Computed values

Within r²SCAN+D3(BJ), a boron dopant on a carbon site in minrecordite CaZnC2O6 (1 in 8) is found to have a net spin magnetic moment per cell of 1 μB and a largest local spin magnetic moment μ_spin of 0.164 μB. Within PBE+D3(BJ), a germanium dopant on an aluminum site (site 4 of 4) in Al4 S1 Se3 (space group P3m1, No. 156) (1 in 16) (remark: doubtful) is found to have a net spin magnetic moment per cell of 0.107 μB and a largest local spin magnetic moment μ_spin of 0.004 μB. Within PBEsol, an antimony dopant on a germanium site in ZnGeN2 (zinc germanium dinitride) (space group R3m, No. 160) (1 in 7) (remark: doubtful: the moment doesn't fit the electron count, so bands are partly filled on this k-mesh) is found to have a net spin magnetic moment per cell of 0.896 μB and a largest local spin magnetic moment μ_spin of 0.134 μB. A neutral vacancy in Si (elemental silicon) (32-atom cell) was studied in PBE (remark: doubtful: the moment doesn't fit the electron count, so bands are partly filled on this k-mesh), where its net spin magnetic moment per cell equals 0.650 μB and its largest local spin magnetic moment μ_spin equals 0.038 μB.